Simulation summary

Zr3CoAu5Al3 in Imm2, #44 was studied in N12, where its atomic volume equals 17.1 Å3/atom.
Within Stillinger-Weber (force field), Hg3S2Se in Imm2, #44 is found to have a B0 of 62 GPa.
In2Ga2S3Se in Cm (+2% biaxial strain in the (100) plane) was studied in optB88-vdW, where its computed Eg (direct) equals 0.516 eV.
Within r2SCAN+D4, InGaAl2P3As in Cm (remark: doubtful: it includes the strain energy of another functional's geometry) is found to have a formation energy referenced to the Fmm2 phases of In2Al2P3As and Ga2Al2P3As of -0.499 meV/atom.
Within PET-MAD-S 1.6 (machine-learned potential), LiHg2TlSe2S2 in C2, #5 is found to have a ΔEf of -0.52 eV/atom.
La2Si3 in Imm2, #44 was studied in r2SCAN-L, where its ΔEf equals -0.67 eV/atom.
Within r2SCAN+D3(BJ), CrO2 in R3m is found to have a mass per unit volume of 4.897 g/cm3, an average nearest-neighbour interatomic distance of 1.886 Å, a cell parameter a of 2.596 Å, a c-axis length of 14.64 Å and an average nearest-neighbor distance at the 6-coordinate Cr site of 1.886 Å. In the lab, CrO2 (tetragonal, P42/mnm) shows a density of 4.89 g/cm³ (298 K).
AgCd2AlTe4 in I-42m, #121 ((001) biaxial strain, ε = +1.5%) was studied in HSE06, where its computed energy gap equals 1.70 eV.